Formula	Space group	System	Functional	Remark	Result
electron-induced dipolar dissociation of gaseous HfCl₂Br₂ into Cl⁻ and HfClBr₂⁺	-	-	r2SCAN-D4//ωB97X-D3(BJ)	not checked against measurements	thermochemical threshold energy at 0 K 9.31 eV
product complex of the gas-phase silylation Cu(iPr-amd) + Si2H6 → Cu(SiH3) + SiH3N(C(CH3)(NCH(CH3)2))(CH(CH3)2)	-	singlet; iPr-amd: N,N'-diisopropylacetamidinate	r2SCAN-D4//ωB97X-D3(BJ)	not checked against measurements	enthalpy at 298 K relative to the separated reactants -189.0 kJ/mol
amorphous InGaZnO₄ generated with a cooling rate of 3 K/ps	-	O atom (neighbours Ga at 1.82 Å (which has 4 O), In at 2.14 Å (6 O), In at 2.22 Å (5 O), In at 2.62 Å (5 O); 2.41 Å from the defect) at an O vacancy holding one H (charge +1; as H on metal; the missing O was bonded to 2 In and 1 Ga; nearest metals Ga at 1.8 Å, In at 2.0 Å, In at 2.4 Å, Zn at 3.2 Å and Zn at 3.3 Å)	LAK on r2SCAN geometries	such values missed their lab check; a learned potential made the glass; the sign means little, as η is near 1	quadrupole coupling C_Q of ¹⁷O -2.61 MHz; field-gradient asymmetry η 0.99
monoclinic zirconium dioxide	No. 14	Ge-N pair (Ge(Zr)–N(O)), charge -1, at a 4-fold site of O, C1 symmetry, atom: the defect's N, with 1 Ge, 3 Zr and 3 O as neighbours	HSE06 at r2SCAN's lattice	-	single-atom (Einstein) wavenumber (stiffest axis, with all other atoms held) 681 cm-1
CuAl₂ (copper dialuminide)	No. 140	Al-site In, element-rich limits at μ_i = μ_i(pure element) or where a vacancy formation energy reaches zero, other compounds neglected	PBEsol on r2SCAN geometries	not checked against measurements	solution energy (Cu-rich, In from bulk In) 0.34 eV; solution energy (Al-rich, In from bulk In) 0.60 eV
F on O's site in amorphous In-Zn oxide (In:Zn = 1:1)	-	at an O site originally bonded to Zn at 1.93 Å, Zn at 1.95 Å, In at 2.05 Å, Zn at 2.18 Å, Fermi level at the conduction band minimum, against ½F2 and ½O2	HSE06 hybrid DFT	a learned potential made the glass; not checked against measurements; one site in one model	formation energy (charge +1) -1.25 eV
gaseous [In(OSiMe3)3]2	-	-	PBE0-D3(BJ)	-	dipole moment 0.03 D; HOMO energy -7.63 eV; computed HOMO-LUMO gap 6.11 eV; zero-point energy 1816.1 kJ/mol; standard entropy at 298 K 1312 J/(mol K); harmonic wavenumber of the strongest infrared band 870 cm-1
α-quartz silica	No. 154	F in an interstitial position, 0 charge state, S = 1/2, symmetry close to C1	PBEsol on HSE06 geometries	-	net spin on all the F atoms 0.01 electrons; net spin on all the O atoms 0.99 electrons; net spin on all the Si atoms 0.00 electrons
amorphous Al₂O₃ with 7.2 OH per 100 Å² of surface	-	reaction OH* + PhPO3H2 → C6H6O3P* + H2O (PhPO3H2 = phenylphosphonic acid), cell footprint 1.11 nm², gas pressure set to 10 Pa	transition-state theory on rev-vdW-DF2//r2SCAN+rVV10	not checked against measurements; one patch of a glass that a learned potential made; the slab has a lower form; with estimated vibrations	Arrhenius activation energy of desorption of the gaseous product (250 °C) 0.92 eV; log10 of the rate constant of desorption of the gaseous product in s⁻¹ (250 °C) 7.6
bare TiN(100)	-	reaction Ru(EtCp)(dmpd) → Ru(EtCp)* + dmpd* (Ru(EtCp)(dmpd) = (2,4-dimethylpentadienyl)(ethylcyclopentadienyl)ruthenium) at a full inhibitor layer of butanal (bound by butanal → C4H7O* + ½ H2; 5.6 per nm²), 1.78 nm² cell	rev-vdW-DF2//r2SCAN+rVV10	not checked against measurements; a surface atom is drawn up, over an unknown barrier; from a constrained structure, not a true saddle; the inhibitors move aside, over an unknown barrier	transition-state energy (relative to the separated reactants) 7.45 eV; activation barrier (from the adsorbed state) 7.97 eV; shift of the transition-state energy by the inhibitor (inhibited less uninhibited surface, each at its best site) 7.08 eV
reaction TiCl* → Ti* + Cl* on Si-terminated TiSi(210) (axes b < c < a)	-	-	optB88-vdW//rev-vdW-DF2	the same calculation in rev-vdW-DF2 missed its lab check; the saddle has no imaginary mode on a rigid slab; the top lies below the separated reactants or products	activation barrier from the adsorbed reactant 0.91 eV
P in place of N at the 180° domain wall on (10-10) in wurtzite GaN	-	the zigzag inversion boundary IDB*, charge 0, one defect per 99 Å² of wall	r2SCAN on r2SCAN+rVV10 geometries	not checked against measurements	binding energy to the wall (positive if they attract) 0.017 eV; size of its energy difference between the two domains 0.000 eV
hafnon (hafnium silicate)	-	vacancy-vacancy pair (V(O)–V(O)), charge -3, spin 1/2, about C1 symmetry, nucleus: O with 1 Si at 1.62 Å and 2 Hf at 2.17 to 2.36 Å, 3.7 Å from the atom with the most spin	PBEsol on HSE06 geometries	the sign means little, as η is near 1	quadrupole coupling eQVzz/h of ¹⁷O 2.53 MHz
the reaction SiClF2* → SiClF* + F* on Si-terminated MnP-type RhSi(011) (axes b < a < c)	-	-	harmonic transition-state theory on RPBE//rev-vdW-DF2	-	log10 of the forward rate constant in s⁻¹ (200 °C) 9.6; log10 of the forward rate constant in s⁻¹ (300 °C) 10.1; log10 of the forward rate constant in s⁻¹ (400 °C) 10.5; log10 of the backward rate constant in s⁻¹ (300 °C, per site at unit coverages) 6.3
clean Ru(0001)	-	reaction [C6H5N]H* + Ta(NtBu)(NMe2)3 → [C6H5N]Ta(NtBu)(NMe2)2* + HNMe2 (Ta(NtBu)(NMe2)3 = (tert-butylimido)tris(dimethylamido)tantalum) at a full inhibitor layer of aniline (bound by aniline → C6H6N* + ½ H2; 1.9 per nm²), cell footprint 1.57 nm², gas pressure set to 10 Pa	transition-state theory on r2SCAN+rVV10	not checked against measurements; with estimated vibrations	log10 of the net rate per site in s⁻¹, ignoring competing reactions (150 °C) -0.7; log10 of the net rate per site in s⁻¹, ignoring competing reactions (250 °C) -1.9; log10 of the net rate per site in s⁻¹, ignoring competing reactions (350 °C) -2.7
pyridine adsorbed on Si(100)-(2×1), with one Cl on each dimer atom	-	molecularly adsorbed at 0.85 per nm²	RPA+rSE@PBEsol//r2SCAN+rVV10	not checked against measurements	adsorption energy (negative if bound) -0.29 eV
La:HfO₂ in the antipolar Pbca phase, 18.8 cation% La, with compensating V_O on 4.69% of O sites	-	relaxed lattice parameters and positions (zero stress), one Hf₂₆La₆O₆₁ SQS, no configurational averaging	HSE06 on r2SCAN+rVV10 geometries	not checked against measurements; the antipolar phase is strongly distorted	computed band gap (counting any defect levels) 5.10 eV
gas-phase reaction Ti(CH2Ph)Cl3 → TiCl3 + CH2Ph	-	-	PBE0-D3(BJ)	-	bond dissociation enthalpy at 298 K 170.7 kJ/mol; reaction entropy at 298 K and 1 bar 176 J/(mol K)
BPSG with an atomic ratio B:P:Si = 3:2:14 (modeled as Si₂₈B₆P₄O₇₅)	-	reaction Si-O + HF → Si-F + H-O of one molecule with one Si-O bond, local geometry of one site picked for a low-energy final state: 1.61 Å bond from the attacked Si (4 O ligands) to the leaving O (bound to 1 B and 1 Si, 130° apart)	rev-vdW-DF2 on r2SCAN+rVV10 geometries	barely checked against measurements; the glass is a bond-switching model; probably about 0.2 eV too low, to judge by coupled cluster on molecules	transition-state energy (relative to the free gas and the empty glass) 1.13 eV; activation barrier (from the molecule's lowest state beside the bond) 1.31 eV
SiGe (F-43m) with Sn replacing 3.7% of the Ge atoms (8.7×10²⁰ cm⁻³)	-	ordered alloy, periodic dopants in charge state q = 0, undoped lattice parameters from r2SCAN, w/o SOC	TASK on r2SCAN geometries	not checked against measurements	band velocity relative to the undoped band's (corrected for the array's band folding, conduction band, at the level that one electron per dopant would reach) 1; spectral weight kept by the unfolded band (conduction band, at the level that one electron per dopant would reach) 99 %; share of the band on Sn (conduction band, at the level that one electron per dopant would reach) 1.9 %; share of the band on the replaced atom before doping (conduction band, at the level that one electron per dopant would reach) 2.0 %
anatase TiO2	I41/amd	Sc on Ti's site, charge -1	r2SCAN meta-GGA	such values missed their lab check	initial-state O 1s binding-energy shift from the perfect crystal (mean over 4 atoms 2.0 Å from the defect's centre) -0.28 eV; initial-state O 1s binding-energy shift from the perfect crystal (mean over 2 atoms 2.1 Å from the defect's centre) -0.31 eV; initial-state O 1s binding-energy shift from the perfect crystal (one atom 3.9 Å from the defect's centre) -0.07 eV
MoOCl₄/RuAl(110) adsorption system with a bare substrate	-	molecularly adsorbed at 1.00 per nm²	vdW-DF2	the same calculation in r2SCAN+rVV10 missed its lab check; at best metastable, as a reacted form is lower in r2SCAN+rVV10	adsorption energy (negative if bound) -2.63 eV
the gas-phase reaction MoF5(OtBu) → MoF5 + OtBu	-	-	a collision-limit estimate on ωB97M(2)//PBE0-D3(BJ)	not checked against measurements	log10 of an upper bound on the high-pressure rate constant in s⁻¹ (200 °C) -13.1; log10 of an upper bound on the high-pressure rate constant in s⁻¹ (300 °C) -7.4; log10 of an upper bound on the high-pressure rate constant in s⁻¹ (400 °C) -3.4
cuprite (copper(I) oxide)	-	Cu-site Er	DD-RSH-CAM	this charge state isn't settled	distance from the Er atom to its nearest neighbour, O (charge +2) 2.12 Å; displacement of the Er atom from the lattice site (charge +2) 1.13 Å; distance from the Er atom to its nearest neighbour, O (charge +1) 2.12 Å; displacement of the Er atom from the lattice site (charge +1) 1.06 Å; distance from the Er atom to its nearest neighbour, O (charge 0) 2.12 Å; displacement of the Er atom from the lattice site (charge 0) 1.08 Å
NiSi₂ (nickel disilicide)	No. 225	freestanding 1.21-nm-diameter nanowire oriented along the [100] direction, 48 atoms/cell, cell formula Ni₁₆Si₃₂	r2SCAN meta-GGA	not checked against measurements	excess energy over the bulk crystal (0 K) 0.407 eV/atom; excess energy per nominal surface area (0 K) 1.52 J/m²
reaction H2O* + O* → 2 OH* on Si-terminated PtSi(011) (axes b < a < c)	-	-	r2SCAN+rVV10//rev-vdW-DF2	not checked against measurements; the surface itself rearranges	reaction energy (each species adsorbed separately) -2.17 eV
gas-phase dissociation nPrOH → nPr + OH	-	parent molecule: 1-propanol	PBE0-D3(BJ)//ωB97X-D3(BJ)	not checked against measurements	bond dissociation energy at 0 K 3.85 eV
gas-phase reaction ZrF4 + H2O → ZrF3(OH) + HF	-	-	transition-state theory on r2SCAN-D4//PBE0-D3(BJ)	not checked against measurements; the saddle lies below the separated products; the barrier from the reactants' complex may be much higher	log10 of the rate per molecule in s⁻¹ under 100 Pa of the co-reactant (200 °C) 2.5; log10 of the rate per molecule in s⁻¹ under 100 Pa of the co-reactant (300 °C) 3.2; log10 of the rate per molecule in s⁻¹ under 100 Pa of the co-reactant (400 °C) 3.2
bare, unpassivated (110) NiAl	-	As atom (in AsH; bonded to H, and to 2 Ni and 2 Al of the surface) of reacted AsH3 (split into AsH (on Al and Ni) and 2 × H (on Ni)), adsorbed at an areal density of 1.08/nm²	PBEsol ΔSCF on r2SCAN+rVV10 geometries	its lab check passed, but had no case like this; its calibration, in a metal, may not carry over; other products may be lower	core-level As 3d5/2 binding energy (from the Fermi level, calibrated to one measured line) 41.07 eV
4H-silicon carbide	-	O-O pair (Oᵢ–Oᵢ), 4H polytype, charge +1, spin 1/2, about Cs symmetry, nucleus: Si with 2 O at 1.58 to 1.70 Å and 2 C at 1.78 Å, 2.61 Å from the atom with the most spin	HSE06 hybrid DFT	this charge is never the stable one	net spin on the atom (in its Voronoi cell) 0.018 electrons; net s spin on the atom (in its PAW sphere) 0.002 electrons; net p spin on the atom (in its PAW sphere) 0.015 electrons; net d spin on the atom (in its PAW sphere) 0.001 electrons
amorphous InGaZnO_x (In/Ga/Zn molar ratio 4/2/3)	-	O atom (bonded to 1 In, 1 Ga and 1 Zn; 1.50 Å from the defect) at an O vacancy holding two H (charge +2; as one H on metal and a hydroxyl; the missing O was bonded to 2 In and 2 Ga; nearest metals Ga at 1.8 Å, Ga at 2.2 Å, In at 2.4 Å, In at 2.5 Å and Zn at 3.5 Å)	r2SCAN meta-GGA	such values missed their lab check; a learned potential made the glass	quadrupole coupling C_Q of ¹⁷O 3.92 MHz; field-gradient asymmetry η 0.56
an O vacancy near the interface of SiO2 on 4H-SiC(1-100)	-	1.2 Å into the amorphous SiO2 from interface 2, at a site bonded to 2 Si	HSE06 hybrid DFT	one site in one model; this method missed its lab check	effective correlation energy U (charge +1) -0.16 eV